PET-OMat-S (machine-learned potential) run on Y₂S₂Te (P-3m1, no. 164) finished: E_f = -1.9 eV/atom
TPSS run on B₄P₂AsSb (P-4m2, no. 115) finished: E_f = 0.0 eV/atom
DFT (r2SCAN) run on Mg₂YZn₄ (I4/mmm, no. 139) finished: E_f = -0.2 eV/atom
AM05 run on BaLaNO (R3m, no. 160) finished: E_f = -2.1 eV/atom
hybrid DFT (HSE06) run on In₃AlP₂As₂ (R3m, no. 160) (remark: doubtful: it includes the strain energy of another functional's geometry) finished: E_f = -0.4 eV/atom
PET-OMat-S+D3(BJ) (machine-learned potential) run on K₂HgCl₄ (C2/m, no. 12) finished: E_f = -1.6 eV/atom
optPBE-vdW run on Mo₃Si₄ (I4/mmm, no. 139) finished: E_f = -0.3 eV/atom
MS-B86bl run on CaPbHfZrO6 (Cm) finished: E_f = -2.8 eV/atom
optB86b-vdW run on AgPbCl₃ (Pm, no. 6) finished: E_f = -1.0 eV/atom
DFT (r2SCAN) run on Ta₃NbVN₅ (P3m1, no. 156) finished: E_f = -1.3 eV/atom
hybrid DFT (HSE06) run on V₇Cr (I4/mmm, no. 139) finished: E_f = 0.1 eV/atom
DFT-PBEsol run on CaGeF₄ (Amm2, no. 38) finished: E_f = -2.9 eV/atom